amorphous Ga-Zn oxide (Ga:Zn = 1:2), Zn atom (neighbours O at 1.95, 1.98 and 2.03 Å; H at 1.63 Å; nearest metal Zn at 3.07 Å; 1.63 Å from the defect) at an O vacancy holding one H (charge -1; as H on metal; the missing O was bonded to 1 Ga and 3 Zn; nearest metals Zn at 1.8 Å, Zn at 1.9 Å, Ga at 2.3 Å, Zn at 2.4 Å and Zn at 3.3 Å) / HSE06 ΔSCF on r2SCAN geometries (remark: not checked against measurements; a learned potential made the glass; metals trap two of the electrons, and in HSE06 such forms are almost never as stable as charge +1; includes a lasting rearrangement of the glass; without the cell's charged background, about 0.2 eV higher per unit of positive charge) / ΔEB(Zn 2p) with respect to the pristine-film Zn average: -0.16 eV
low-density a-InGaZnO₄ model with ρ = 5.24 g·cm⁻³, Zn atom (neighbours O at 1.94, 1.98 and 2.16 Å; H at 1.60 Å; nearest metal Zn at 2.86 Å; 1.6 Å from the defect) at an O vacancy with one H 2.8 Å away (charge -1; as H on metal; the missing O was bonded to 2 Ga and 2 Zn; the metals nearest to the vacant site are Ga at 1.5 Å, Ga at 1.6 Å, Zn at 2.5 Å, Zn at 2.8 Å and Ga at 3.6 Å) / r2SCAN ΔSCF (remark: not checked against measurements; a learned potential made the glass; metals trap two of the electrons, and in HSE06 such forms are almost never as stable as charge +1; without the cell's charged background, about 0.2 eV higher per unit of positive charge) / ΔEB(Zn 2p) with respect to the pristine-film Zn average: -0.47 eV